DFT results

crystal; space group; functional; result
tetragonal Cu2CaO2; I4_1/amd; r2SCAN; calculated band gap 1.70 eV
ReOsAl3Si; P4/mmm; r2SCAN; bulk modulus 214 GPa
HgB2O4; P21/c; r²SCAN+rVV10; net magnetic moment 0.00 μB/atom
TlC4Br; Immm; r²SCAN+rVV10; formation energy -0.29 eV/atom
tetragonal dizirconium silicide; I4/mcm; r2SCAN; bulk modulus 132 GPa
tetragonal Co2Ni2KSe4; I-4m2; r²SCAN+rVV10; "largest atomic moment 2.03 μB; magnetisation 0.00 T; size of the spin polarisation at Fermi level 0.0 %; lead of parallel spins over the best other order -5.9 meV per magnetic atom"
monoclinic RuGaSrO5; C2/c; r2SCAN; calculated least direct gap 1.28 eV
orthorhombic NbCuK2Se4; Fddd; r²SCANh; formation energy -1.14 eV/atom
monoclinic LaNI; C2/m; r²SCAN+rVV10; "shear modulus 19 GPa; Young's modulus 49 GPa"
tetragonal Ga4Pt9Mn6; P4/mmm; r2SCAN; net magnetic moment 0.00 μB/atom
YNiC2; Amm2; r2SCAN; formation energy -0.44 eV/atom
rhombohedral Al3La2I12Br3; R32; diffusion Monte Carlo on cohesion (with LDA's fixed nodes); cohesive energy by diffusion Monte Carlo 3.27 eV per atom